Calculated properties

With HSE06 on r²SCAN geometries, we obtain for an O vacancy holding one H (charge 0; as H on metal; the missing O was bonded to 1 In, 1 Ga and 1 Zn; nearest metals In at 1.9 Å, Zn at 2.0 Å, Ga at 2.3 Å, In at 2.8 Å and In at 3.5 Å) in amorphous form of InGaZnO$_4$ (remark: not checked against measurements; a learned potential made the glass; it may ionize in a larger cell; this form is never the stable one in HSE06) an In, Ga and H hyperfine-induced ESR width (SD of the full spectrum about its centre) of 387.6 mT, an rms width of the whole ESR spectrum from In, Ga and H hyperfine coupling with the dominant nucleus omitted of 77.5 mT and a participation ratio (PR) of the spin density as a fraction of a roughly 170-atom cell of 0.050.

Calculations on an O vacancy holding one H (charge 0; as H on metal; the missing O was bonded to 2 Ga and 2 Zn; nearest metals Zn at 1.8 Å, Ga at 1.9 Å, Zn at 2.2 Å, Ga at 2.3 Å and Ga at 3.2 Å) in amorphous gallium zinc oxide with an atomic Ga:Zn ratio of 5:1 with LAK on r²SCAN geometries (remark: not checked against measurements; a learned potential made the glass; this form is never the stable one in HSE06) yield an In, Ga and H hyperfine-induced ESR width (SD of the full spectrum about its centre) of 66.7 mT, an rms width of the whole ESR spectrum from In, Ga and H hyperfine coupling with the dominant nucleus omitted of 16.0 mT and a participation ratio (PR) of the spin density as a fraction of a roughly 170-atom cell of 0.041.

Calculations on interstitial H (charge 0; as H on metal; nearest metals Zn at 1.9 Å, Zn at 1.9 Å, Zn at 2.8 Å, Ga at 2.9 Å and Ga at 3.4 Å) in amorphous gallium zinc oxide with an atomic Ga:Zn ratio of 1:2 with HSE06 on r²SCAN geometries (remark: not checked against measurements; a learned potential made the glass; the structure isn't a minimum in HSE06; this form is never the stable one in HSE06) yield an In, Ga and H hyperfine-induced ESR width (SD of the full spectrum about its centre) of 17.9 mT, an rms width of the whole ESR spectrum from In, Ga and H hyperfine coupling with the dominant nucleus omitted of 0.7 mT and a participation ratio (PR) of the spin density as a fraction of a roughly 160-atom cell of 0.032.

Calculations on interstitial H (charge 0; as H on metal; nearest metals Zn at 1.7 Å, Zn at 1.8 Å, Zn at 2.1 Å, Ga at 3.3 Å and Ga at 3.5 Å) in amorphous gallium zinc oxide with an atomic Ga:Zn ratio of 2:1 with r²SCAN (remark: not checked against measurements; a learned potential made the glass; this form is never the stable one in HSE06) yield an In, Ga and H hyperfine-induced ESR width (SD of the full spectrum about its centre) of 7.9 mT, an rms width of the whole ESR spectrum from In, Ga and H hyperfine coupling with the dominant nucleus omitted of 0.9 mT and a participation ratio (PR) of the spin density as a fraction of a roughly 170-atom cell of 0.051.

Calculations on an O vacancy holding one H (charge 0; with one electron trapped on metals) in amorphous In-Ga-Zn-O (In:Ga:Zn = 3:2:1) with LAK on r²SCAN geometries (remark: not checked against measurements; a learned potential made the glass; such forms are almost never the stable ones; most sites may ionize in a larger cell) yield a square root of the second central moment of the full In, Ga and H EPR hyperfine pattern (mean over 7 sites) of 281.7 mT, a square root of the second central moment of the full In, Ga and H EPR hyperfine pattern, minimum over 7 sites of 67.9 mT, a total In, Ga and H hyperfine broadening of the ESR signal (1σ), highest of 7 sites of 544.7 mT and a site-to-site variability (1σ) of the overall EPR envelope width, taken as a standard deviation, from In, Ga and H hyperfine structure (7 sites) of 184.5 mT.

Calculations on an O vacancy (charge +1) in amorphous Ga-Zn oxide (Ga:Zn = 1:1) with r²SCAN (remark: not checked against measurements; a learned potential made the glass; such forms are almost never the stable ones; some sites may ionize in a larger cell; some sites aren't minima in HSE06) yield a square root of the second central moment of the full In, Ga and H EPR hyperfine pattern (mean over 36 sites) of 66.0 mT, a square root of the second central moment of the full In, Ga and H EPR hyperfine pattern, minimum over 36 sites of 2.7 mT, a total In, Ga and H hyperfine broadening of the ESR signal (1σ), highest of 36 sites of 166.9 mT and a site-to-site variability (1σ) of the overall EPR envelope width, taken as a standard deviation, from In, Ga and H hyperfine structure (36 sites) of 43.2 mT.

With LAK on r²SCAN geometries, we obtain for an O vacancy (charge +1; the missing O was bonded to 2 In, 1 Ga and 1 Zn; nearest metals Ga at 1.9 Å, In at 2.1 Å, Zn at 2.5 Å, In at 2.7 Å and Ga at 3.0 Å) in amorphous In-Ga-Zn-O (In:Ga:Zn = 1:1:2) (remark: not checked against measurements; a learned potential made the glass; this form is never the stable one in HSE06) an In, Ga and H hyperfine-induced ESR width (SD of the full spectrum about its centre) of 84.8 mT, an rms width of the whole ESR spectrum from In, Ga and H hyperfine coupling with the dominant nucleus omitted of 45.9 mT and a participation ratio (PR) of the spin density as a fraction of a roughly 160-atom cell of 0.073.

Calculations on an O vacancy holding two H (charge +1; as one H on metal and a hydroxyl; the missing O was bonded to 3 Ga; nearest metals Ga at 1.9 Å, Ga at 1.9 Å, Ga at 2.5 Å, Ga at 3.3 Å and Ga at 3.5 Å) in amorphous Ga2O3 with LAK on r²SCAN geometries (remark: not checked against measurements; a learned potential made the glass; this form is never the stable one in HSE06) yield an In, Ga and H hyperfine-induced ESR width (SD of the full spectrum about its centre) of 156.1 mT, an rms width of the whole ESR spectrum from In, Ga and H hyperfine coupling with the dominant nucleus omitted of 8.3 mT and a participation ratio (PR) of the spin density as a fraction of a roughly 180-atom cell of 0.024.

With HSE06 on r²SCAN geometries, we obtain for an O vacancy (charge +1; the missing O was bonded to 1 In and 2 Ga; nearest metals Ga at 1.5 Å, Ga at 1.9 Å, In at 2.4 Å, Ga at 3.5 Å and Ga at 3.5 Å) in amorphous indium gallium oxide with an atomic In:Ga ratio of 1:2 (remark: not checked against measurements; a learned potential made the glass; this form is never the stable one in HSE06) an In, Ga and H hyperfine-induced ESR width (SD of the full spectrum about its centre) of 60.8 mT, an rms width of the whole ESR spectrum from In, Ga and H hyperfine coupling with the dominant nucleus omitted of 25.2 mT and a participation ratio (PR) of the spin density as a fraction of a roughly 180-atom cell of 0.043.

Calculations on an O vacancy (charge +1; the missing O was bonded to 1 In, 1 Ga and 1 Zn; nearest metals Ga at 1.6 Å, In at 2.3 Å, Zn at 2.6 Å, Ga at 3.4 Å and Zn at 3.5 Å) in amorphous In-Ga-Zn-O (In:Ga:Zn = 2:1:1) with LAK on r²SCAN geometries (remark: not checked against measurements; a learned potential made the glass; this form is never the stable one in HSE06) yield an In, Ga and H hyperfine-induced ESR width (SD of the full spectrum about its centre) of 78.9 mT, an rms width of the whole ESR spectrum from In, Ga and H hyperfine coupling with the dominant nucleus omitted of 18.4 mT and a participation ratio (PR) of the spin density as a fraction of a roughly 170-atom cell of 0.037.

Calculations on an O vacancy holding two H (charge +1; as two H on metals; the missing O was bonded to 2 Ga and 1 Zn; nearest metals Ga at 1.7 Å, Zn at 1.8 Å, Ga at 2.9 Å, Zn at 3.5 Å and Zn at 3.5 Å) in amorphous gallium zinc oxide with an atomic Ga:Zn ratio of 1:5 with r²SCAN (remark: not checked against measurements; a learned potential made the glass; this form is never the stable one in HSE06) yield an In, Ga and H hyperfine-induced ESR width (SD of the full spectrum about its centre) of 14.9 mT, an rms width of the whole ESR spectrum from In, Ga and H hyperfine coupling with the dominant nucleus omitted of 1.6 mT and a participation ratio (PR) of the spin density as a fraction of a roughly 150-atom cell of 0.046.

Calculations on an O vacancy (charge +1; the missing O was bonded to 1 In and 2 Ga; nearest metals In at 1.6 Å, Ga at 2.6 Å, Ga at 3.1 Å, Zn at 3.3 Å and Ga at 3.4 Å) in amorphous In-Ga-Zn-O (In:Ga:Zn = 1:4:1) with LAK on r²SCAN geometries (remark: not checked against measurements; a learned potential made the glass; this form is never the stable one in HSE06) yield an In, Ga and H hyperfine-induced ESR width (SD of the full spectrum about its centre) of 714.0 mT, an rms width of the whole ESR spectrum from In, Ga and H hyperfine coupling with the dominant nucleus omitted of 13.0 mT and a participation ratio (PR) of the spin density as a fraction of a roughly 170-atom cell of 0.023.

With LAK on r²SCAN geometries, we obtain for an O vacancy (charge +1; the missing O was bonded to 1 Ga and 3 Zn; nearest metals Zn at 2.1 Å, Zn at 2.2 Å, Zn at 2.5 Å, Ga at 2.5 Å and Ga at 3.1 Å) in amorphous In-Ga-Zn oxide (In:Ga:Zn = 1:3:6) (remark: not checked against measurements; a learned potential made the glass; this form is never the stable one in HSE06) an In, Ga and H hyperfine-induced ESR width (SD of the full spectrum about its centre) of 48.1 mT, an rms width of the whole ESR spectrum from In, Ga and H hyperfine coupling with the dominant nucleus omitted of 27.0 mT and a participation ratio (PR) of the spin density as a fraction of a roughly 150-atom cell of 0.054.